We ran r2SCAN ΔSCF on r2SCAN+rVV10 geometries on a surface Ga atom (bonded to 3 N, and to N of the adsorbate; level with the adsorbate-free surface's top heavy atom; one of 2 alike) beside the adsorbed product of the step N2H4 → NHNH2* + H* (N2H4 dissociates at a bond to H) on bare GaN(10-10) surface (coverage 1.01 per nm²) (remark: its lab check passed, but had no case like this; the product may have lower forms) and found that its core-level Ga 2p3/2 binding-energy shift (relative to the substrate's own line) is 0.23 eV, its initial-state part of the Ga 2p3/2 shift (relative to the substrate's own line) is 0.06 eV and its final-state (screening) part of the Ga 2p3/2 shift (relative to the substrate's own line) is 0.17 eV.